Crystal & Symmetry & Case & Functional & Remark & Result \\
\hline
hydroxylated w-ZnO(0001) with a bridging OH coverage of 5.6 nm⁻² & - & surface Zn atom (bonded to 3 O, and to Cl of the adsorbate; 1.3 Å below the adsorbate-free surface's top heavy atom) beside reacted AlMe2Cl (split into C2H6Al (on O) and Cl (on Zn)), 0.92 nm⁻² coverage & r²SCAN ΔSCF on r²SCAN+rVV10 geometries & its lab check passed, but had no case like this; the slab has an unscreened polarization field; the slab's own field lowers the top's lines by roughly 0.2 eV against the substrate's; its calibration, in a metal, may not carry over; other products may be lower & BE(Zn 2p3/2) relative to E$_{vac}$ of the surface prior to adsorption (single-line experimental calibration) 1024.51 eV \\
shorted PbTiO$_{3}$ FeCAP (P4mm phase, (001) orientation) with RuO$_{2}$-terminated SrRuO$_{3}$(001) on both sides & - & film: 17 cation layers, termination: PbO, biaxial strain: -3%, electrodes: SrRuO$_{3}$ (cubic perovskite) strained to the film, model: abrupt single-domain & LDA on r²SCAN+rVV10 geometries & not checked against measurements; sensitive to spin; carriers spilled into the film in r2SCAN+rVV10, so barriers and fields reflect a pinned band edge, not the interface & out-of-plane electric field in the film (negative when opposite to the polarization) -4.6 MV/cm \\
3C-SiC & F-43m & Ni on C's site, neutral & PBEsol (partly with r²SCAN force constants) + T-matrix & not checked against measurements; from a small supercell, whose images affect the defect strongly; the force constants are rough & frequency of resonant phonon scattering 2.6 THz \\
dipolar dissociation (DD) channel e⁻ + SeCl(SH) → [SH]⁻ + [SeCl]⁺ + e⁻ (gas phase) & - & - & ωB97M-V//ωB97X-D3(BJ) & not checked against measurements & thermochemical threshold at 0 K 9.42 eV \\
F on O's site in amorphous In-Ga-Zn oxide (In:Ga:Zn = 1:3:2) & - & at an O site originally bonded to Ga at 1.85 Å, In at 2.09 Å, In at 2.09 Å & HSE06 & a learned potential made the glass; not checked against measurements; one site in one model & (+/-) thermodynamic transition level below the conduction band edge -0.21 eV \\
amorphous In-Ga-Zn oxide (In:Ga:Zn = 2:1:2) & - & O atom (bonded to 2 Ga and 1 Zn at 1.84 to 1.96 Å), defect-free, quenched sample 3 & r2SCAN & such values missed their lab check; a learned potential made the glass & electric quadrupole coupling constant C_Q of the O-17 nucleus 4.49 MHz; asymmetry parameter η of the electric field gradient tensor 0.56 \\
reaction Ru(chd)* + O* → Ru(cyclo[CH2CHCHCHCHCH])* + OH* on Ru(10-15) & - & chd: 1,3-cyclohexadiene & non-spin-polarized r²SCAN+rVV10//rev-vdW-DF2 & the same calculation in rev-vdW-DF2 missed its lab check; these minima needn't be the lowest & forward activation energy from the local minimum immediately preceding the transition state 0.648 eV; reverse activation barrier from the local minimum immediately after the transition state 0.321 eV \\
pentatitanium trisilicide & P6$_{3}$/mcm & oxygen displaced off-center from the titanium lattice site, Ti sublattice, 4d sites & r2SCAN & not checked against measurements & formation energy relative to the most stable O site in the extreme Ti-rich limit, where a native defect has zero formation energy 6.51 eV; formation energy relative to the most stable O site in the extreme Si-rich limit, where a native defect has zero formation energy 4.94 eV; relative formation energy of O (most stable site = 0) at chemical potentials midway between the two limits 5.73 eV \\
TiSi2 & Fddd & C54 structure, axes b < a < c, in shear on (001) along [010], other stresses relaxed & PBEsol & - & shear stress (true) at 21% applied shear strain 20.3 GPa \\
the reaction TaBr5* → TaBr4* + Br* on Al-terminated Al3Ta(110) & - & - & optB88-vdW//rev-vdW-DF2 & the same calculation in rev-vdW-DF2 missed its lab check; the program warned about an electronic state & forward barrier E$_{a}$,fwd, referenced to the adsorbed reactant 0.16 eV; transition-state energy relative to the gas-phase reactant -2.21 eV \\
In-Ti-O in the amorphous phase, cation composition In:Ti = 5:1 & - & - & r2SCAN & a learned potential made the glass; not checked against measurements; sensitive to soft modes & ionic part of the static dielectric constant 13.9 \\
organosilicate glass (SiCOH) with 25% of its bridges as Si-CH$_{2}$-Si (Si$_{32}$C$_{16}$O$_{48}$H$_{32}$ model) & - & reaction Si-C + HCl → Si-Cl + H-C of one molecule with one Si-C bond, scissile bond of 1.87 Å chosen to give a low-energy transition structure, attacked Si center bearing 2 O and 2 C, departing C bearing 2 H and 2 Si, angled 109°, 110° and 111° from that bond & r²SCAN+rVV10 & not checked against measurements; the glass is a bond-switching model & ΔE(free molecule + empty glass → pre-reaction complex) -0.52 eV \\
amorphous InGaZnO4 of low density (5.53 g/cm³) & - & In atom (neighbours O at 2.12, 2.15 and 2.17 Å; H at 1.78 Å; nearest metal Ga at 3.34 Å; 1.78 Å from the defect) at an O vacancy holding one H (charge 0; as H on metal; the missing O was bonded to 4 In; nearest metals In at 2.1 Å, In at 2.2 Å, In at 2.6 Å, In at 2.7 Å and Ga at 3.6 Å) & r2SCAN & not checked against measurements; a learned potential made the glass; this method's Ga and In couplings were 30 to 70% too small in two measured radicals; the isotropic part lacks core polarization; this form is never the stable one in HSE06 & ¹¹⁵In isotropic hyperfine coupling constant 633 MHz; ¹¹⁵In hyperfine interaction along the principal axis of weakest coupling 567 MHz; ¹¹⁵In hyperfine interaction along the principal axis of second-strongest coupling 567 MHz; A$_{max}$(¹¹⁵In) (hyperfine principal value of largest magnitude) 766 MHz \\
elemental silicon & - & As–F complex (As$_{Si}$–F$_{i}$), lowest-energy structure taken separately for each charge & r2SCAN & the pair may not be bound & defect relaxation volume in charge state +2 at E$_{F}$ = E$_{VBM}$ 15.9 Å^3; V$_{rel}$ (q = +2, E$_{F}$ = CBM) 10.2 Å^3; lower bound over defect orientations of the formation energy change per unit tensile biaxial strain in the (001) plane, charge +2, Fermi level at VBM -123 meV/%; max. slope of formation energy vs. (001) biaxial tensile strain across orientational variants of the defect, q = +2, E$_{F}$ = VBM -121 meV/%; strain sensitivity of the defect formation energy under [110] uniaxial tensile stress, signed minimum over orientations (q = +2, Fermi level at VBM) -100 meV/%; maximum strain derivative of the defect formation energy over orientations, uniaxial tension along [110], charge state +2, Fermi level at the VBM -13 meV/% \\
non-crystalline In–Ga–Zn oxide with [In]:[Ga]:[Zn] = 5:1:6 & - & O atom (of a hydroxyl; neighbours Zn at 2.06 Å (which has 4 O), Zn at 2.11 Å (4 O), In at 2.25 Å (6 O); H at 1.001 Å; 1.0 Å from the defect) at interstitial H (charge +1; as a hydroxyl; nearest metals Zn at 2.4 Å, Zn at 2.5 Å, In at 2.5 Å, Zn at 2.5 Å and Ga at 2.6 Å) & r²SCAN ΔSCF & a learned potential made the glass; without the cell's charged background, about 0.2 eV higher per unit of positive charge & XPS chemical shift ΔE$_{b}$ of the O 1s level relative to its mean in the defect-free film 1.33 eV \\
dissociation of [Cu(C$_{5}$H$_{7}$O$_{2}$)(H$_{2}$O)$_{4}$]⁺ into [Cu(C$_{5}$H$_{7}$O$_{2}$)(OH)(H$_{2}$O)$_{3}$] and H⁺ in aqueous solution & - & ligand, in any protonation state: acetylacetonate & PBE0-D3(BJ)/SMD//B3LYP-D4 with 12 explicit outer waters & the same calculation in ωB97M-V/SMD missed its lab check; the method's mean absolute error on like measurements is 2.2 log units & ionisation constant pKa at 25 °C 6.2 \\
a-Ta$_{2}$O$_{5}$ & - & reaction Ta-O + HF → Ta-F + H-O of one molecule with one Ta-O bond, mean of representative bonds, n = 3 & r²SCAN+rVV10 & this method missed its lab check on reaction energies; a learned potential made the glass; the search is unsure in glasses with a metal; many such bonds gave no path; at some sites the attacked bond doesn't fully break & ΔE$_{r}$ with respect to the isolated gas molecule and the empty glass host (exothermic if < 0) 0.23 eV \\
reaction Rh(cod)(Cp)* + H* → Rh(cod)* + CpH* on Rh(211) & - & cod: 1,5-cyclooctadiene & RPBE//rev-vdW-DF2 & the saddle is only one stage's, and another may be higher; a lower path, on which other bonds change too, may exist; DFT didn't follow the whole path & activation energy relative to the separately adsorbed reactants 0.65 eV \\
an O vacancy near the interface of amorphous Al2O3 on amorphous InGa3Zn2O8 & - & 2.6 Å into the amorphous InGa3Zn2O8 from interface 1, at a site bonded to 1 Ga + 2 Zn & HSE06 & one site in one model; a metastable level; the glass itself may hold the carrier; this method missed its lab check & defect level (+1/0) above E$_{V}$ of a-InGa$_{3}$Zn$_{2}$O$_{8}$ 2.07 eV; thermodynamic transition level (+1/0), energy below the conduction band minimum of amorphous InGa$_{3}$Zn$_{2}$O$_{8}$ 0.79 eV; defect level (+1/0) above E$_{V}$ of a-Al$_{2}$O$_{3}$ 1.82 eV; thermodynamic transition level (+1/0), energy below the conduction band minimum of amorphous Al$_{2}$O$_{3}$ 3.62 eV \\
Ir_2 cluster on the clean GaN(10$\bar{1}$0) surface & - & most stable structure located, not reacted with the substrate & PBEsol & the same calculation in r2SCAN+rVV10 missed its lab check & island binding energy per atom with respect to well-separated adatoms (> 0 if bound) 1.18 eV; E_(N−1) + E$_{1}$ − E$_{N}$ (adsorbed clusters and isolated adatom) 2.37 eV; E$_{f}$/atom, referenced to the bulk metal 2.99 eV; per-atom atomisation energy of the adsorbed cluster into gas-phase atoms, leaving the clean slab 5.39 eV \\
*CHOH → *HCO + *H on Al$_{3}$Ti(110) (Al-terminated) & - & - & RPBE//rev-vdW-DF2 & not checked against measurements & energy of reaction with all species adsorbed separately -0.47 eV \\
electron-induced heterolytic cleavage SbCl$_{2}$ → SbCl⁺ + Cl⁻ in the gas phase & - & - & r²SCAN-D4//ωB97X-D3(BJ) & not checked against measurements & thermochemical threshold at 0 K 8.17 eV \\
an isolated pair of neutral P and V atoms & - & lowest electronic state found, positive if the V end is positive & scalar-relativistic r²SCAN & - & electric dipole moment at an internuclear distance of 1 Å 2.26 D; electric dipole moment at an internuclear distance of 1.1 Å 2.01 D; electric dipole moment at an internuclear distance of 1.2 Å -0.73 D; electric dipole moment at an internuclear distance of 1.3 Å 0.38 D; electric dipole moment at an internuclear distance of 1.4 Å 1.18 D; electric dipole moment at an internuclear distance of 1.5 Å 1.89 D \\
Al$_{3}$Hf & I4/mmm & hafnium atoms randomly occupying aluminum lattice sites, D0_22 phase, defects on 8% of Al sites, or 6.2 per 100 total sites & LDA on PBEsol geometries & - & N(E$_{F}$) 0.45 states/(eV atom) \\